Computed values

TaTiNb<sub>2</sub>Zn<sub>12</sub> (I4/mmm, No. 139); DFT-HSE06 (remark: doubtful: it includes the strain energy of another functional's geometry); enthalpy of mixing ΔH<sub>mix</sub> from the P4/mmm end members TaNbZn<sub>6</sub> and TiNbZn<sub>6</sub>: -4.093 meV per atom